Simulation summary

We ran r2SCAN, harmonic on TaCu3 in P4/nmm and found that its lowest optical phonon frequency ω_opt(Γ) in r2SCAN (< 0 if imaginary) is 67 cm⁻¹, its r2SCAN maximum zone-center phonon frequency without the nonanalytic correction is 247 cm⁻¹, its min. cell-doubling phonon freq. (r2SCAN, imaginary as negative) is 32 cm⁻¹, its frequency of the most unstable phonon mode from r2SCAN (negative, or 0 if all modes are stable) is 0 cm⁻¹, its phonon cutoff frequency from r2SCAN is 247 cm⁻¹ and its r2SCAN phonon frequency averaged over all modes is 156 cm⁻¹.